Formula	Space group	Case	Method	Result
Mg2Ge3O8	P63mc	Cu substituting for Mg (4-fold site), 1 in 4	r2SCAN meta-GGA	length of lattice vector a 5.736 Å; c 9.376 Å; average distance from the dopant site to its 4 nearest neighbors 1.961 Å; lattice volume change on a per-atom basis 0.158 %
Zn₂AuMn	I4̄m2	-	DFT (PBEsol)	bulk modulus 128 GPa